{"formula": "titanium nitride", "sg": "#225", "case": "under uniaxial strain perpendicular to (111), in-plane lattice parameters fixed", "xc": "r2SCAN", "remark": "past the first instability in r2SCAN", "strain energy (at 12% tensile strain) [meV/atom]": 198.9}
{"formula": "O added to a threefold-coordinated C atom (bonded to three Si) near the interface of SiO₂ with the polar surfaces of 4H-SiC", "case": "1.0 Å inside 4H-SiC from interface 2, SiO₂/4H-SiC on the (0001̄) C face", "xc": "HSE06", "remark": "one site in one model; shallow levels aren't counted; a lower structure may be missing; the passivant also bonds to other atoms", "stable charge with the Fermi level at the VBM of 4H-SiC [e]": 1, "stable charge with the Fermi level at the CBM of 4H-SiC [e]": -1}
{"formula": "Hf(NH₂)I₄* fragmentation step giving HfI₄* + NH₂* on a HfN(100) slab with an Hf/N mixed termination", "xc": "harmonic transition-state theory on rev-vdW-DF2", "remark": "this method missed its lab check on barriers", "log10 of the forward rate constant in s⁻¹ (200 °C)": 1.9, "log10 of the forward rate constant in s⁻¹ (300 °C)": 3.7, "log10 of the forward rate constant in s⁻¹ (400 °C)": 5.1, "log10 of the backward rate constant in s⁻¹ (300 °C, per site at unit coverages)": 3.4}
{"formula": "In-doped layered hexagonal ZnO with charge-compensating cation vacancies (In on 12.5%, vacancies on 6.25% of cation sites), layers held flat", "case": "zero stress, one Zn₃₉In₆O₄₈ special quasirandom structure (SQS)", "xc": "HSE06 on r2SCAN+rVV10 geometries", "remark": "not checked against measurements", "highest filled level relative to the wurtzite phase's (aligned at the anions) [eV]": -0.22, "lowest empty level relative to the wurtzite phase's (aligned at the anions) [eV]": 0.07}
{"formula": "uncovered (0001) face of cobalt", "case": "surface Co atom (bonded to 9 Co, and to Ta of the adsorbate; 0.1 Å below the adsorbate-free surface's top heavy atom) beside intact adsorbed TaCl5, coverage = 1.19/nm2", "xc": "PBEsol ΔSCF on r2SCAN+rVV10 geometries", "remark": "its lab check passed, but had no case like this; about the mean of a spin-split line", "core-level Co 2p3/2 binding-energy shift (relative to the substrate's own line) [eV]": -0.01}
{"formula": "coherently strained Si₀.₅Ge₀.₅ on (001) silicon", "case": "Ge atom (bonded to 1 Si at 2.42 Å and 2 Ge at 2.45 to 2.60 Å; 2.0 Å from the defect's centre; 4.9 Å into the Si0.5Ge0.5 from the interface) at a Si vacancy (charge 0; 3.5 Å into the Si0.5Ge0.5 from the interface) in a stack", "xc": "r2SCAN ΔSCF on HSE06 geometries", "remark": "atoms' shifts narrowly missed their lab check; one small model of the interface", "core-level Ge 2p binding-energy shift (relative to the mean line inside the Si0.5Ge0.5 without the defect) [eV]": -0.13}
{"formula": "clean Ag(111) single-crystal surface", "case": "ordered monolayer of the carboxylic acid C7H6O2 (R-COOH → RCOO* + ½ H2, R = phenyl), coverage 4.63 molecules nm⁻², 2 per surface cell", "xc": "rev-vdW-DF2", "remark": "this kind of calculation missed its lab check; such tilts were far too large", "mean tilt of the tails from the surface normal [degrees]": 12}
{"formula": "bare alpha-Al₂O₃(0001)", "case": "reaction AlCl3(PEt3)* + PEt3(g) → AlCl3(PEt3)2* at a top Al atom (originally bonded to 3 O), 1.37 nm² slab cell", "xc": "HSE06-D3(BJ)//r2SCAN+rVV10", "remark": "not checked against measurements; a state may be metastable; crowded by its periodic images", "reaction energy of the ligand's uptake [eV]": -0.82}
{"formula": "Y-doped Σ13 (510)[001] symmetric tilt grain boundary in bcc Mo", "case": "one segregated atom for every 0.76 nm² of boundary", "xc": "r2SCAN", "remark": "not checked against measurements", "free-surface segregation energy from a substitutional site in bulk Mo (negative if bound) (solute at its most stable site on either fracture surface) [eV]": -3.72}
{"formula": "diamond cubic silicon", "sg": "#227", "case": "C(Si)–Crᵢ, net spin moment: 5 μB for charge +1, 4 μB for charge 0, metastable defect configuration for charge +1", "xc": "HSE06", "remark": "the pair isn't bound at some charges; the carrier changes its orbital on the way; from an extrapolated curve; such barriers missed their lab check, and real ones can be far lower", "classical capture barrier from the configuration-coordinate curves (electron capture at charge +1) [eV]": 0.03, "Marcus capture barrier (electron capture at charge +1) [eV]": 0.00, "Marcus capture barrier (hole capture at charge 0) [eV]": 0.01}
{"formula": "a-SiO₂ (4.1 OH/nm²)", "case": "reaction (O)2SiH(NMe2)* + H2O → (O)2SiH(OH)* + HNMe2 (co-reactant's ligand exchange; following O-H* + SiH(NMe2)3 → O-SiH(NMe2)2* + HNMe2 and then O-H* + O-SiH(NMe2)2* → (O)2SiH(NMe2)* + HNMe2; the grafted Si is bonded to two O of the surface), A_cell = 1.45 nm²", "xc": "rev-vdW-DF2//r2SCAN+rVV10", "remark": "not checked against measurements; one patch of a glass that a learned potential made", "adsorption energy before reaction (negative if bound) [eV]": -0.53, "reaction energy (from the separated reactants to the separated products) [eV]": -0.29, "reaction energy (from the separated reactants to the separated products, at the best site found) [eV]": -0.39, "reaction energy (from the separated reactants to the adsorbed products, before desorption) [eV]": -1.03, "desorption energy of the gaseous product [eV]": 0.74}
{"formula": "Pca2₁ HfO₂ with 12.5% V on cation sites and 6.25% N on anion sites", "case": "no applied stress, random alloy modelled by one Hf₂₈V₄O₆₀N₄ SQS, single-domain, axis convention: 1 the longest axis, 3 parallel to P on the fluorite-referenced branch", "xc": "r2SCAN", "remark": "not checked against measurements", "elastic constant C44 [GPa]": 81, "elastic constant C55 [GPa]": 42, "elastic constant C66 [GPa]": 90}
{"formula": "clean GaAs(001) β2(2×4)", "case": "neutral Si atom on As's site, in-plane supercell area 2.55 nm²", "xc": "rev-vdW-DF2//r2SCAN+rVV10", "remark": "r2SCAN+rVV10 missed its lab check; a carrier lies partly on the slab's underside; may include the trapping of the dopant's carrier", "segregation energy from the seventh atomic layer to the top atomic layer (negative if favourable) [eV]": 0.06, "segregation energy from the seventh atomic layer to the third atomic layer (a fourfold site) (negative if favourable) [eV]": 0.02, "segregation energy from the seventh atomic layer to the third atomic layer (a threefold site next to one anion) (negative if favourable) [eV]": -0.02, "segregation energy from the seventh atomic layer to the fifth atomic layer (negative if favourable) [eV]": 0.04}
{"formula": "α-AlF3(01-12) at its sixfold site", "case": "reaction Al* + 3 F* + 3 H(Me2amd)(g) → Al vacancy + Al(Me2amd)3(g) + 3 HF(g) (Me2amd = N,N'-dimethylacetamidinate) at a top Al atom (originally bonded to 6 F), 1.92 nm² cell", "xc": "r2SCAN+rVV10", "remark": "this method missed its lab check on which materials etch", "overall reaction energy per atom removed [eV]": 6.70}
{"formula": "amorphous In-Zn mixed oxide with a molar In-to-Zn ratio of 5:1", "case": "O atom (bonded to 4 In at 2.08 to 2.30 Å), non-defective cell, melt-quench realization 4", "xc": "HSE06 on r2SCAN geometries", "remark": "such values missed their lab check; a learned potential made the glass", "quadrupole coupling C_Q of ¹⁷O [MHz]": -2.73}
{"formula": "the reaction H2* → 2 H* on Al-terminated RuAl(100) precovered with 7.4 CH3 per nm²", "case": "1.07 nm² cell", "xc": "harmonic transition-state theory on RPBE//rev-vdW-DF2", "remark": "a stray imaginary mode, so a lower structure may lie near", "log10 of the forward rate constant in s⁻¹ (200 °C)": -3.5, "log10 of the forward rate constant in s⁻¹ (300 °C)": -1.3, "log10 of the forward rate constant in s⁻¹ (400 °C)": 0.2}
{"formula": "amorphous In-Ga-Zn-O (In:Ga:Zn = 1:1:2)", "case": "Ga atom (bonded to 4 O; 3.80 Å from the defect) at an O vacancy (charge 0; the missing O was bonded to 2 Ga and 1 Zn; nearest metals Ga at 1.5 Å, Ga at 1.7 Å, Zn at 2.0 Å, Zn at 3.5 Å and Ga at 3.6 Å)", "xc": "r2SCAN", "remark": "not checked against measurements; a learned potential made the glass; with the core hole its sign may differ", "initial-state Ga 1s binding-energy shift (relative to its element's mean in the defect-free film) [eV]": 0.26, "initial-state Ga 1s binding-energy shift (relative to the same atom without the defect) [eV]": -0.03}
{"formula": "the reaction Si3H8* → SiH3SiH2SiH2* + H* on Ni-terminated δ-Ni2Si(100) (axes b < a < c) precovered with 2.9 CH2CHCH2 per nm²", "case": "1.05 nm² cell", "xc": "r2SCAN+rVV10//rev-vdW-DF2", "remark": "the same calculation in rev-vdW-DF2 missed its lab check on clean surfaces' barriers; the layer rearranges into a higher form than its reference, and a lower one may exist", "energy of the transition state relative to the gas-phase reactant [eV]": -2.22, "energy of the transition state less that on the clean surface, both relative to the gas [eV]": 1.70}
{"formula": "4H-silicon carbide", "sg": "#186", "case": "Cl(C) defect, 4H polytype, charge +3, C3v symmetry, atom: the defect's Cl, with 4 Si as neighbours", "xc": "PBEsol at r2SCAN's lattice", "single-atom (Einstein) wavenumber (stiffest axis, with all other atoms held) [cm-1]": 289}
{"formula": "boron arsenide", "sg": "#216", "case": "interstitial Be at the core of the 90° Shockley partial dislocation with B core atoms, Burgers vector 1/6⟨112⟩, line along ⟨110⟩, glide plane (111), core structure: glide set, with the double-period reconstruction, one defect per 13.5 Å of line", "xc": "HSE06 on r2SCAN geometries", "remark": "not checked against measurements", "most stable charge state (at the core, Fermi level at mid-gap) [e]": 2, "most stable charge state (in the bulk, Fermi level at mid-gap) [e]": 2, "transition level above the bulk valence band (+2/+1, in the bulk) [eV]": 1.26, "transition level above the bulk valence band (+1/0, in the bulk) [eV]": 1.63}
{"formula": "bond-breaking step SiF₂CH₃* → CH₃* + SiF₂* on C54-TiSi₂(131) (a < b < c) terminated in Si/Ti", "xc": "harmonic transition-state theory on rev-vdW-DF2", "remark": "this method missed its lab check on barriers", "log10 of the forward rate constant in s⁻¹ (200 °C)": 5.8, "log10 of the forward rate constant in s⁻¹ (300 °C)": 7.1, "log10 of the forward rate constant in s⁻¹ (400 °C)": 8.0, "log10 of the backward rate constant in s⁻¹ (300 °C, per site at unit coverages)": 9.1}
{"formula": "monoclinic hafnium oxide", "sg": "#14", "case": "Sn(Hf)–W(Hf), charge +1, spin 1/2, about C1 symmetry, nucleus: Sn with 6 O at 2.02 to 2.17 Å, part of the defect, 3.65 Å from the atom with the most spin", "xc": "PBEsol on HSE06 geometries", "remark": "the isotropic part lacks core polarization", "isotropic ¹¹⁹Sn hyperfine coupling a [MHz]": -238, "axial ¹¹⁹Sn hyperfine coupling b (A∥ = a + 2b) [MHz]": -3.13}
{"formula": "AlN(101̄0) with 2.2 × 10¹⁴ NH₂ cm⁻² replaced by Br, starting from one NH₂ per top Al and one H per top N", "case": "reaction NH2(surface) + 1/2 Br2(g) → Br(surface) + 1/2 N2(g) + H2(g), 0.93 nm² slab cell", "xc": "r2SCAN+rVV10", "remark": "not checked against measurements", "mean reaction energy (from zero up to this coverage) [eV]": -0.47}
{"formula": "B in place of one Al atom in the top plane of the Al-terminated NiAl(100) surface", "xc": "rev-vdW-DF2", "height of B above the clean surface's top atoms [Å]": -0.69, "displacement of B from the lattice site [Å]": 0.69, "distance from B to the nearest Ni [Å]": 1.98, "distance from B to the nearest Al [Å]": 2.25, "Bader charge of B [e]": -0.37, "largest displacement of a host atom [Å]": 0.21}
{"formula": "Hf–O bond cleavage in Hf(OH)₃-OHf(OH)₃ (a cluster model of HfO₂) by HF in aqueous solution", "case": "4 added explicit waters, c(etchant) = 1 mol/L, via initial addition of the new group to the metal", "xc": "B3LYP-D4/C-PCM", "remark": "this method missed its lab check; the metal has fewer neighbors than in many solids, so may react far more easily than its film; the metal may hold too few waters; ωB97M-V's barriers on metals are below measured ones; forms with a further bridge, which can be much lower, were left out", "Gibbs energy rise at 25 °C (between the two points that set ωB97M-V's barrier) [kJ/mol]": 47.7}
{"formula": "nitrogen substituting for oxygen in amorphous gallium zinc oxide with Ga:Zn = 5:1", "case": "charge state 0, N–Ga bond lengths 1.88, 1.91 and 1.93 Å", "xc": "r2SCAN", "remark": "a learned potential made the glass", "Bader charge of that N [e]": -1.17}
{"formula": "monoclinic ZrO2", "sg": "P21/c", "case": "Nb on Zr's site next to a vacancy of O, charge +2, spin 1/2, on the O site with 3 Zr at a mean 2.09 Å, about C1 symmetry, nucleus: Zr with 7 O at 2.05 to 2.28 Å, 3.4 Å from the atom with the most spin", "xc": "r2SCAN on HSE06 geometries", "net spin on the atom (in its Voronoi cell) [electrons]": 0.007}
{"formula": "Si₀.₅Ge₀.₅(100) surface with OH on the dimer Si and H on the dimer Ge, in a zigzag pattern along each row", "case": "band of the bend of OH bonded to Si (mixed with the Si-O stretch of OH bonded to Si; motion of the slab's own bonds; one mode per cell) at the reacting site before the step O-H* + MoO2Cl2 → O-MoO2Cl* + HCl, 1.2 nm² per periodic cell", "xc": "r2SCAN+rVV10", "remark": "one random arrangement of the alloy", "harmonic wavenumber [cm-1]": 886}
{"formula": "single Fe impurity atom in fluorosilicate glass (FSG) (SiOF) with 7% F", "case": "ground-state site in each structural model, averaged over models", "xc": "HSE06 on r2SCAN geometries", "remark": "not checked against measurements; the glass is a bond-switching model; inside a band", "transition level above valence band (+3/+2) [eV]": -1.10}
{"formula": "amorphous In-Ga-Zn oxide (In:Ga:Zn = 1:3:6)", "case": "Ga atom (bonded to 5 O at 1.85 to 2.04 Å), defect-free, quenched sample 8", "xc": "r2SCAN", "remark": "such values missed their lab check; a learned potential made the glass", "quadrupole coupling C_Q of ⁷¹Ga [MHz]": -18.7, "field-gradient asymmetry η": 0.32}
{"formula": "amorphous Ga-Zn mixed oxide with a molar Ga-to-Zn ratio of 1:1", "case": "Ga atom (bonded to 4 O; 3.46 Å from the defect) at an O vacancy holding two H (charge +2; as one H on metal and a hydroxyl; the missing O was bonded to 2 Ga and 1 Zn; nearest metals Ga at 1.5 Å, Zn at 2.4 Å, Ga at 2.5 Å, Zn at 3.1 Å and Zn at 3.3 Å)", "xc": "r2SCAN", "remark": "not checked against measurements; a learned potential made the glass; without the cell's charged background, about 0.2 eV higher per unit of positive charge; with the core hole its sign may differ", "initial-state Ga 1s binding-energy shift (relative to its element's mean in the defect-free film) [eV]": 0.23, "initial-state Ga 1s binding-energy shift (relative to the same atom without the defect) [eV]": 0.52}
{"formula": "zincite (zinc oxide)", "case": "In(Zn)–V(O), net spin moment: 0 μB for charge +3, 1 μB for charge +2, metastable defect configuration for charge +2", "xc": "HISS", "remark": "one charge is never the lowest (negative U); the pair isn't bound at some charges; from an extrapolated curve; such values missed their lab check", "relaxation energy (charge +2, from the geometry of charge +3) [eV]": 1.40}